Computed values

first transition state in the aqueous oxidation of the Si-H bond of SiF3-H by peracetic acid with HF, 3 further explicit waters, etchant at 1 mol/L, its parts already together, multistep oxidation; at this point: Si-O forms and 3 H transfers by ωB97M-V/SMD//B3LYP-D4 => Si-H Wiberg bond order (bond to the leaving group) 0.85, intrinsic atomic orbital charge on the central Si 1.81 e, intrinsic atomic orbital charge on the leaving H -0.22 e, Si-O Wiberg bond order (forming bond) 0.30
first transition state in the aqueous oxidation of the Si-H bond of Si(SiH3)(PH2)(OH)-H (a cluster model of silicon with phosphorus) by peracetic acid, 3 further explicit waters, etchant at 1 mol/L, multistep oxidation; at this point: Si-O forms and H transfer by ωB97M-V/SMD//B3LYP-D4 => Si-H Wiberg bond order (bond to the leaving group) 0.87, intrinsic atomic orbital charge on the central Si 0.89 e, intrinsic atomic orbital charge on the leaving H -0.18 e, Si-O Wiberg bond order (forming bond) 0.24
first intermediate in the aqueous cleavage of the Si-H bond of SiH2(NH2)-H (a cluster model of hydrogen-rich nitride or polysilazane) by OH⁻, 3 further explicit waters, etchant at 1 mol/L, associative path; at this point: adduct by ωB97M-V/SMD//B3LYP-D4 => Si-H Wiberg bond order (bond to the leaving group) 0.78, intrinsic atomic orbital charge on the central Si 0.98 e, intrinsic atomic orbital charge on the leaving H -0.31 e, Si-O Wiberg bond order (new bond) 0.39
transition state in the aqueous oxidation of the Si-H bond of SiH2(CH3)-H (a cluster model of hydrogen-rich SiC or SiCO) by H2O2, 3 further explicit waters, etchant at 1 mol/L, one-step oxidation; at this point: Si-O forms, H-O forms, Si-H breaks and O-O breaks by ωB97M-V/SMD//B3LYP-D4 => Si-H Wiberg bond order (bond to the leaving group) 0.70, intrinsic atomic orbital charge on the central Si 0.94 e, intrinsic atomic orbital charge on the leaving H -0.15 e, Si-O Wiberg bond order (forming bond) 0.39